DFT results

rhombohedral Cs2Cu3HfF12 [R-3m, no. 166], neutral F interstitial, pure-element reservoirs, 36-atom supercell by GGA-PBEsol (remark: not the ground state; doubtful) -> formation enthalpy -1.32 eV
tetragonal Fe5Co3 [I4/mmm, no. 139], (100) surface, t_film = 9.9 Å by GGA-PBEsol -> calculated band-gap energy 0.00 eV
tetragonal ZrTiAg [I4mm, no. 107], (110) surface, t_film = 8.7 Å by HSE -> calculated band-gap energy 0.00 eV
tetragonal ScTa2Al4 [I4/mmm, no. 139], Hf replacing Ta, 1 in every 8 substituted by LAK (remark: doubtful: it includes the strain energy of another functional's geometry) -> ΔE_sub 0.29 eV